Computed values

PBEsol gives Zr$_{3}$Ti$_{6}$CN$_{2}$ in C2/m, no. 12 (+1.6% biaxial strain in the (001) plane) a DOS near E$_{F}$ (about ±0.4 eV) of 0.731 states/eV per atom, an E$_{strain}$ of 6.411 meV per atom and an avg. in-plane stress (+ = tension) of 4.216 GPa.

AM05 gives BeCdSn2Sb2As2 in Fmm2 a DOS near E$_{F}$ (about ±0.4 eV) of 0.131 states/eV per atom.

r²SCAN gives NiRhAl$_{3}$ in Cmcm, no. 63 a DOS near E$_{F}$ (about ±0.4 eV) of 0.353 states/eV per atom, a highest phonon frequency at q = 0 for the cell used in the calculation of 398.3 cm⁻¹ and an energy of mixing ΔE$_{mix}$ (reference states: Ni$_{2}$Al$_{3}$ and Rh$_{2}$Al$_{3}$, both in space group I4/mmm) of 13.56 meV per atom.

PBEsol predicts that FeNi$_{3}$ in P4/mmm, no. 123 (on the lattice of FePt3) has a DOS near E$_{F}$ (about ±0.4 eV) of 1.650 states/eV per atom, a DOS spin polarization near E$_{F}$ of -15.03 %, a highest phonon frequency at q = 0 for the cell used in the calculation of 127.8 cm⁻¹ and a highest spin moment of any atom of 3.375 Bohr magnetons. As measured, unstrained FeNi3 (phase not stated) has an ordered moment of 2.91 μB (for Fe).

r²SCAN predicts that Ba$_{3}$Lu$_{2}$O$_{7}$ in I4/mmm, no. 139 has a DOS near E$_{F}$ (about ±0.4 eV) of 0.870 states/eV per atom.

HSEsol predicts that W$_{2}$Ti$_{2}$S$_{7}$Se in P3m1, no. 156 (+3% biaxial strain in the (0001) plane) has a DOS near E$_{F}$ (about ±0.4 eV) of 0.215 states/eV per atom.

WC gives TiTa$_{2}$V$_{3}$N$_{6}$ in P3m1, no. 156 (on the lattice of TiTa2Nb3N6) a DOS near E$_{F}$ (about ±0.4 eV) of 0.355 states/eV per atom, a DOS spin polarization near E$_{F}$ of -9.97 % and a highest spin moment of any atom of 0.599 Bohr magnetons.

vdW-DF-cx gives PtNiCu$_{2}$ in P4/mmm, no. 123 a DOS near E$_{F}$ (about ±0.4 eV) of 1.379 states/eV per atom.

r²SCAN predicts that AlRh in Cmmm, no. 65 has a DOS near E$_{F}$ (about ±0.4 eV) of 0.314 states/eV per atom, a direction-averaged Drude plasma frequency of 4.994 eV and an orientationally averaged ρλ figure of merit of 17.38 10⁻¹⁶ Ω m².

PBEsol predicts that ZrTiMnPd in P4mm, no. 99 (remark: doubtful: it relaxed to a cell whose proportions differ from the given one's by over 8%) has a DOS near E$_{F}$ (about ±0.4 eV) of 0.800 states/eV per atom and a highest phonon frequency at q = 0 for the cell used in the calculation of 296.0 cm⁻¹.

LDA predicts that Pd$_{9}$Ag$_{2}$Au in P-3m1, no. 164 has a DOS near E$_{F}$ (about ±0.4 eV) of 1.136 states/eV per atom.

PBEsol gives Nb6C2ON3 in Cm a DOS near E$_{F}$ (about ±0.4 eV) of 0.156 states/eV per atom.